First-principles data

1. In3AlAs4 [P-43m], H on the As site, chemically ordered alloy, elemental reservoirs (Δμi = 0 for all species): r2SCAN+rVV10 with HSE06 band edges (remark: not checked against measurements) E_form (EF at midgap) 2.58 eV, lowest-formation-energy charge state at midgap 0.00 e
2. corundum (Al2O3), interstitial Mn atom, chemical potentials referenced to the elemental phases: rev-vdW-DF2 with HSE06 band edges (remark: a lower state may be missing; not checked against measurements) E_form (EF at midgap) 5.61 eV, lowest-formation-energy charge state at midgap 2 e
3. GaSb, Ge on the Sb site, chemical potentials referenced to the elemental phases: rev-vdW-DF2 with HSE06 band edges (remark: an unsure finite-size correction; not checked against measurements) E_form (EF at midgap) 0.08 eV, lowest-formation-energy charge state at midgap -1 e
4. ZrSiO4 [I41/amd], P on Zr's site, with the pure elements as reservoirs: rev-vdW-DF2 with HSE06 band edges (remark: not checked against measurements) E_form (EF at midgap) 9.49 eV, lowest-formation-energy charge state at midgap -1 e
5. C [Fd-3m], P on C's site, with the pure elements as reservoirs: rev-vdW-DF2 with HSE06 band edges (remark: not checked against measurements) E_form (EF at midgap) 5.24 eV, lowest-formation-energy charge state at midgap 1 e
6. sinoite (Si2ON2), interstitial F atom, chemical potentials referenced to the elemental phases: DFT-HSE06 (remark: a lower state may be missing; not checked against measurements) E_form (EF at midgap) -1.84 eV, lowest-formation-energy charge state at midgap -1 e, E_f(q = +1, EF = E_VBM) -0.67 eV, E_f(q = -1, EF = E_VBM) 1.46 eV
7. YAG (Y3Al5O12), Zr on the Al site, 16a site, 6-fold coordinated by O, average neighbour distance 1.92 Å, with elemental reservoirs: rev-vdW-DF2 with HSE06 band edges (remark: not checked against measurements) E_form (EF at midgap) -0.88 eV, lowest-formation-energy charge state at midgap 1 e
8. YAl3N4 [Cm], interstitial Na, an ordered alloy, with the pure elements as reservoirs: r2SCAN with HSE06 band edges (remark: a lower state may be missing; not checked against measurements) E_form (EF at midgap) 0.84 eV, lowest-formation-energy charge state at midgap 1 e
9. 3C-SiC, Mo on the C site, chemical potentials referenced to the elemental phases: rev-vdW-DF2 with HSE06 band edges (remark: not converged with the cell's size; not checked against measurements) E_form (EF at midgap) 7.16 eV, lowest-formation-energy charge state at midgap 2 e
10. HfZrO4 [Cmmm], Br on O's site, on the 4g site with 1 Hf + 2 Zr neighbours at a mean 2.10 Å, with the pure elements as reservoirs: r2SCAN with HSE06 band edges (remark: not converged with the cell's size; not checked against measurements) E_form (EF at midgap) 4.98 eV, lowest-formation-energy charge state at midgap 1 e
11. tetragonal BaTiO3 [P4mm], interstitial As, with the pure elements as reservoirs: DFT-HSE06 (remark: the perfect host is probably unstable at 0 K; a lower state may be missing; not checked against measurements) E_form (EF at midgap) 3.19 eV, lowest-formation-energy charge state at midgap 3 e, E_f(q = +4, EF = E_VBM) -3.07 eV, E_f(q = +3, EF = E_VBM) -1.85 eV, E_f(q = -1, EF = E_VBM) 10.14 eV
12. zinc-blende InSb [F-43m], interstitial H, with the pure elements as reservoirs: DFT-HSE06 (remark: an unsure finite-size correction; not checked against measurements) E_form (EF at midgap) 0.93 eV, lowest-formation-energy charge state at midgap 1 e, E_f(q = +1, EF = E_VBM) 0.75 eV
13. B-Ta2O5, Sc on the Ta site, chemical potentials referenced to the elemental phases: DFT-HSE06 (remark: a hybrid suits this metal reservoir poorly; not checked against measurements) E_form (EF at midgap) 0.93 eV, lowest-formation-energy charge state at midgap -2 e, E_f(q = 0, EF = E_VBM) 3.35 eV, E_f(q = -2, EF = E_VBM) 5.69 eV
14. anatase (TiO2), interstitial Ni atom, chemical potentials referenced to the elemental phases: DFT-HSE06 (remark: a lower state may be missing; a hybrid suits this metal reservoir poorly; not checked against measurements) E_form (EF at midgap) -2.11 eV, lowest-formation-energy charge state at midgap 2 e, E_f(q = +4, EF = E_VBM) -8.15 eV, E_f(q = +3, EF = E_VBM) -7.38 eV, E_f(q = +2, EF = E_VBM) -5.79 eV, E_f(q = +1, EF = E_VBM) -2.52 eV
15. WO3 [P21/c], interstitial Ti atom, chemical potentials referenced to the elemental phases: DFT-HSE06 (remark: a lower state may be missing; a hybrid suits this metal reservoir poorly; not checked against measurements) E_form (EF at midgap) -8.70 eV, lowest-formation-energy charge state at midgap 4 e, E_f(q = +4, EF = E_VBM) -14.93 eV, E_f(q = +3, EF = E_VBM) -12.00 eV
16. Al7BN8 [Cm], Y on the B site, chemically ordered alloy, elemental reservoirs (Δμi = 0 for all species): rev-vdW-DF2 with HSE06 band edges (remark: not converged with the cell's size; not checked against measurements) E_form (EF at midgap) -1.76 eV, lowest-formation-energy charge state at midgap 0.00 e
17. zinc-blende BP [F-43m], Ge on B's site, with the pure elements as reservoirs: r2SCAN with HSE06 band edges (remark: not checked against measurements) E_form (EF at midgap) 2.73 eV, lowest-formation-energy charge state at midgap 1 e
18. AlAs, interstitial Ag atom, chemical potentials referenced to the elemental phases: rev-vdW-DF2 with HSE06 band edges (remark: a lower state may be missing; not checked against measurements) E_form (EF at midgap) 1.87 eV, lowest-formation-energy charge state at midgap 1 e
19. CaF2 [Fm-3m], As on the F site, chemical potentials referenced to the elemental phases: r2SCAN with HSE06 band edges (remark: not checked against measurements) E_form (EF at midgap) 9.86 eV, lowest-formation-energy charge state at midgap 2 e
20. cristobalite-like GeSe2 [I-42d], As on the Se site, chemical potentials referenced to the elemental phases: DFT-HSE06 (remark: not checked against measurements) E_form (EF at midgap) 1.34 eV, lowest-formation-energy charge state at midgap 0.00 e, E_f(q = +1, EF = E_VBM) 0.89 eV, E_f(q = 0, EF = E_VBM) 1.34 eV, E_f(q = -1, EF = E_VBM) 2.71 eV
21. ferroelectric LiNbO3 [R3c], Ru on the Nb site, chemical potentials referenced to the elemental phases: r2SCAN with HSE06 band edges (remark: not checked against measurements) E_form (EF at midgap) 6.93 eV, lowest-formation-energy charge state at midgap 0.00 e
22. 2H-WSe2, Mg on the W site, chemical potentials referenced to the elemental phases: DFT-HSE06 (remark: a hybrid suits this metal reservoir poorly; not checked against measurements) E_form (EF at midgap) 2.33 eV, lowest-formation-energy charge state at midgap -1 e, E_f(q = 0, EF = E_VBM) 2.78 eV, E_f(q = -1, EF = E_VBM) 3.09 eV, E_f(q = -2, EF = E_VBM) 4.21 eV
23. tungstenite (WS2) [P63/mmc], Ge on the W site, chemical potentials referenced to the elemental phases: rev-vdW-DF2 with HSE06 band edges (remark: not checked against measurements) E_form (EF at midgap) 4.68 eV, lowest-formation-energy charge state at midgap -1 e
24. ZnTe, interstitial N atom, chemical potentials referenced to the elemental phases: r2SCAN+rVV10 with HSE06 band edges (remark: a lower state may be missing; not checked against measurements) E_form (EF at midgap) 3.26 eV, lowest-formation-energy charge state at midgap -1 e
25. wurtzite ZnO [P63mc], interstitial H, with the pure elements as reservoirs: DFT-HSE06 (remark: not checked against measurements) E_form (EF at midgap) -0.36 eV, lowest-formation-energy charge state at midgap 1 e, E_f(q = +1, EF = E_VBM) -1.63 eV
26. ferroelectric orthorhombic HfO2, Pd on the Hf site, chemical potentials referenced to the elemental phases: DFT-HSE06 (remark: a hybrid suits this metal reservoir poorly; not checked against measurements) E_form (EF at midgap) 9.95 eV, lowest-formation-energy charge state at midgap -2 e, E_f(q = +2, EF = E_VBM) 9.94 eV, E_f(q = +1, EF = E_VBM) 10.46 eV, E_f(q = 0, EF = E_VBM) 11.24 eV, E_f(q = -1, EF = E_VBM) 13.20 eV
27. cubic SrTiO3 [Pm-3m], interstitial P, with the pure elements as reservoirs: r2SCAN with HSE06 band edges (remark: a lower state may be missing; an unsure finite-size correction; not checked against measurements) E_form (EF at midgap) -0.70 eV, lowest-formation-energy charge state at midgap 5 e
28. Ta3N5 [Cmcm], interstitial F atom, chemical potentials referenced to the elemental phases: rev-vdW-DF2 with HSE06 band edges (remark: a lower state may be missing; not checked against measurements) E_form (EF at midgap) -2.08 eV, lowest-formation-energy charge state at midgap -1 e
29. AlSb, O on the Sb site, chemical potentials referenced to the elemental phases: rev-vdW-DF2 with HSE06 band edges (remark: not checked against measurements) E_form (EF at midgap) -2.19 eV, lowest-formation-energy charge state at midgap -1 e
30. zincblende CdS, Er on the Cd site, chemical potentials referenced to the elemental phases: rev-vdW-DF2 with HSE06 band edges (remark: the guest's 4f shell is frozen; not checked against measurements) E_form (EF at midgap) -3.09 eV, lowest-formation-energy charge state at midgap 1 e
31. orthorhombic PbZrO3, Mg on the Zr site, chemical potentials referenced to the elemental phases: r2SCAN with HSE06 band edges (remark: not checked against measurements) E_form (EF at midgap) 3.81 eV, lowest-formation-energy charge state at midgap -2 e
32. GaAs, Ag on the Ga site, chemical potentials referenced to the elemental phases: DFT-HSE06 (remark: not checked against measurements) E_form (EF at midgap) 2.40 eV, lowest-formation-energy charge state at midgap -1 e, E_f(q = 0, EF = E_VBM) 2.76 eV, E_f(q = -1, EF = E_VBM) 3.07 eV, E_f(q = -2, EF = E_VBM) 3.80 eV